formula; case; functional; remark; emission linewidth at 0 K for electron capture by the +1 charge state [eV]
4H-SiC; magnesium–fluorine complex (Mg_Si–F_i), on the quasi-cubic site of Si, net spin 2 μB at charge +1 and 1 μB at charge 0; r2SCAN; "the spin is unsure; such values missed their lab check"; 0.26